First-principles data

BGa2AlN4 (P-42m) / PBE0@PBE / calculated direct band gap: 4.971 eV